Computed values

Crystal; Symmetry; Case; Functional; Net moment [μB per atom]
MoO2; -; (100)-oriented slab, roughly 9 Å in thickness, outermost O sites occupied by Se; DFT-LDA; 0.19
orthorhombic FeMnPBr; Pmm2; nanosheet, layer number N = 1; DFT-LDA; 1.00
Cr; -; (111)-oriented slab, roughly 11 Å in thickness, outermost Cr sites occupied by Co; rVV10; 0.19
GdYGe2; Amm2; -; DFT-LDA; 1.83